When tetragonal TaCoCu2Al4 (space group P4/mmm) is calculated with MS-PBEl (remark: doubtful: it includes the strain energy of another functional's geometry), the E_f is -0.20 eV atom⁻¹.
When GeCl2F3I (space group Cmce) is calculated with r2SCAN+D3(BJ), the E_f is -1.52 eV atom⁻¹.
When hexagonal MnWP2 (space group P6_3/mmc) is calculated with SevenNet-0 (machine-learned potential), the E_f is -0.51 eV atom⁻¹.
When tetragonal LaAu2O4 (space group I4_1/a) is calculated with SevenNet-l3i5 (machine-learned potential), the E_f is -1.37 eV atom⁻¹.
When monoclinic HgPbMn2Te4 (space group C2/m) is calculated with PBEsol, the E_f is -0.09 eV atom⁻¹.
When BaCr2GaO8 (space group P-3) (spins ferromagnetic) is calculated with r2SCAN, the E_f is -2.16 eV atom⁻¹.
When hexagonal Nb3SnO6 (space group P6_322) is calculated with PBEsol, the E_f is -2.31 eV atom⁻¹.
When tetragonal BaPd2Si2 (space group P4/nmm) is calculated with r2SCAN, the E_f is -0.66 eV atom⁻¹.
We ran r2SCAN+rVV10 on orthorhombic LiAu4 (space group Immm) and found that its E_f is -0.23 eV atom⁻¹.
We ran SevenNet-l3i5 (machine-learned potential) on rhombohedral Hg5Mg2S7 (space group R-3m) and found that its E_f is -0.35 eV atom⁻¹.
We ran HSE06 on rhombohedral Sc4CoAu2Ga (space group R-3m) and found that its E_f is -0.57 eV atom⁻¹.
We ran TM on PdS5 (space group C2/m) and found that its E_f is -0.03 eV atom⁻¹.